Calculated properties

Calculations on BaMgGa3 (F222) with WC yield an electronic DOS in a window of about ±0.4 eV centered on the Fermi energy of 0.362 states/eV per atom.

Calculations on monoclinic Cu$_4$AlGaS$_6$ (Cm, #8) (+2.4% (001) biaxial strain) with r²SCAN+D4 yield an electronic DOS in a window of about ±0.4 eV centered on the Fermi energy of 0.524 states/eV per atom, a strain energy of 9.987 meV atom⁻¹ and a ⟨σ$_∥$⟩ (tension positive) of 3.686 GPa.